Calculated properties

Within r2SCAN, monoclinic Sr₃Cd₄Si₂ (C2/m) is found to have a mean atomic volume of 28 Å³ per atom.
Within PBEsol, orthorhombic Co₂Ge (dicobalt germanide) (Pnma) (spin polarization neglected) is found to have a mean atomic volume of 11 Å³ per atom.